Simulation summary

We ran r²SCAN+rVV10 on an inhibitor layer of acetic acid (bound by AcOH + OH* → C2H3O2* + H2O) on amorphous SiO2 with 4.1 OH per nm² (1.45 nm² cell, 0.7 molecules per nm²) (remark: one patch of a glass that a learned potential made; the slab has a lower form) and found that its mean length of the O-Si bonds to the surface is 1.66 Å, its mean Bader charge of a molecule's largest adsorbed fragment is -0.82 e and its change in the cell's dipole moment from the uninhibited surface (positive if its positive end points outward) is 0.02 e Å.